CuS$_8$Sc$_4$Y (R3m)
functional: r2SCAN meta-GGA
splitting of the top two valence bands: 0.00 eV

BeCdSn2P4 (I-4)
functional: r2SCAN meta-GGA
splitting of the top two valence bands: 0.00 eV

BaAlF$_5$ (barium aluminum pentafluoride) (P2$_1$/c)
functional: r2SCAN meta-GGA
splitting of the top two valence bands: 0.00 eV

B$_3$H$_{12}$NaZn (P2$_1$/c)
functional: r2SCAN meta-GGA
splitting of the top two valence bands: 0.00 eV

NbO$_2$F (niobium dioxide fluoride) (P2$_1$2$_1$2$_1$)
functional: r2SCAN meta-GGA
splitting of the top two valence bands: 0.00 eV

BrCl$_3$K$_2$Pd (Amm2)
functional: r2SCAN+rVV10
splitting of the top two valence bands: 0.15 eV

CsLuMo$_2$O$_8$ (P-3m1)
functional: r2SCAN meta-GGA
splitting of the top two valence bands: 0.00 eV

ordered MoSe$_{0.5}$S$_{1.5}$ (P3m1)
functional: r2SCAN+rVV10
splitting of the top two valence bands: 0.44 eV

LaVN3 (P1)
functional: r2SCAN meta-GGA
splitting of the top two valence bands: 0.58 eV

F$_9$Li$_2$PdRb$_3$ (P-3m1)
functional: r2SCAN meta-GGA
splitting of the top two valence bands: 0.01 eV

MgCoBO4 (Pnma)
functional: r2SCAN+U
splitting of the top two valence bands: 0.00 eV

C$_{15}$H$_{17}$N$_3$O$_4$ (P-1)
functional: r2SCAN+rVV10
splitting of the top two valence bands: 0.06 eV